Cu2GeS3 (space group Imm2), no spin by HSE06 hybrid DFT -> V/N 18.6 A^3/atom